## Cs5H3F2 in #12, -2.4% biaxial strain parallel to (001)
r2SCAN meta-GGA results
static dielectric constant: 8

## CuPd2Pt in #65
PET-OMat-S (machine-learned potential) results
bulk modulus B0: 184 GPa

## AuRhMg4 in #123
HSE06 hybrid DFT results
electronic DOS in a window of about ±0.2 eV centered on the Fermi energy: 0.203 states/eV per atom

## AlNa2H5 in #123
HSE06 hybrid DFT results
theoretical bandgap energy: 2.9 eV

## Pb3CdSnS5 in R3m
DFT-LDA results
remark: doubtful: it includes the strain energy of another functional's geometry
enthalpy of formation: -0.6 eV atom⁻¹

## Sr4GeS5 in #139
GGA-PBEsol results
atomic volume: 25 Å³ per atom

## MgYCuP2 in P3m1
PET-MAD-S 1.6 (machine-learned potential) results
atomic volume: 19 Å³ per atom

## RhHfP in #216
DFT-LDA results
bulk modulus B0: 192 GPa

## AlZn3Ni4 in #139, lattice parameters set to Pt4Zn3Al values
HSE06 hybrid DFT results
theoretical bandgap energy: 0.0 eV

## ZnIn4As4S in R3m
DFT-LDA results
enthalpy of formation: -0.3 eV atom⁻¹

## LaCaNaBr6 in #143
r2SCAN meta-GGA results
lowest zone-center optical phonon frequency (negative if imaginary): 50.07 cm-1

## ErCsS2 in #166
PBEsol+SOC results
magnetic moment per atom: 0.7 μ_B/atom

## VSr3AsO8 in #160
rev-vdW-DF2 results
remark: doubtful
mh* (harmonic average over directions): 2.226 m_e

## GaAg2BO4 in #82
r2SCAN meta-GGA results
remark: without LO-TO splitting
highest Γ-point phonon frequency: 882 cm-1

## tin disulfide in #227, -1.2% uniaxial deformation along [001]
DFT-LDA results
lowest zone-center optical phonon frequency (negative if imaginary): 58.59 cm-1

## Pb2InTaO6 in P4/mmm
HLE17 results
remark: doubtful
mh* (harmonic average over directions): 0.866 m_e

## SnOsZr in #189
HSE06 hybrid DFT results
enthalpy of formation: -0.3 eV atom⁻¹

## Pd4YMg3 in #123
GGA-PBEsol results
lowest zone-center optical phonon frequency (negative if imaginary): 51.79 cm-1

## Al4Ga2N3As3 in #8
r2SCAN meta-GGA results
remark: doubtful: it includes the strain energy of another functional's geometry
enthalpy of formation: -0.6 eV atom⁻¹

## HgZnSe2 in Cm, at 4 GPa
PBE0-1/3 results
theoretical bandgap energy: 2.2 eV

## Co2TaAs2 in #164, lattice parameters set to TaCo2P2 values
HSE06 hybrid DFT results
theoretical bandgap energy: 0.0 eV

## rock-salt BaO in Fm-3m, +2.4% biaxial strain in the (001) plane, other dimensions held
DFT-LDA results
E(ε) − E(0): 13.08 meV per atom
average in-plane stress (σxx + σyy)/2 (tensile > 0): 4.204 GPa

## Cd2GeSe4 in #121, +0.8% biaxial strain parallel to (001)
r2SCAN meta-GGA results
lowest zone-center optical phonon frequency (negative if imaginary): 51.08 cm-1
direction-averaged optical dielectric constant: 6.117
n∞ (orientational average): 2.473

## orthorhombic CuGeO3 in Pmma, -0.5% uniaxial strain along [010]
PBEsol+SOC results
remark: not the ground state
largest local magnetic moment (spin contribution): 0.613 Bohr magnetons
maximum absolute m_orb over all atomic sites: 0.057 Bohr magnetons